First-principles data

HSE06 with spin-orbit coupling run on KMgBi [P4/nmm, no. 129] finished: difference between the direct and fundamental band gaps (HSE06+SOC) = 0.00 eV, HSE06 band gap reduction due to spin-orbit coupling = 0.61 eV
r2SCAN+rVV10 run on Ba2HgBi2 [Ibam] finished: ΔEf = -0.9 eV atom⁻¹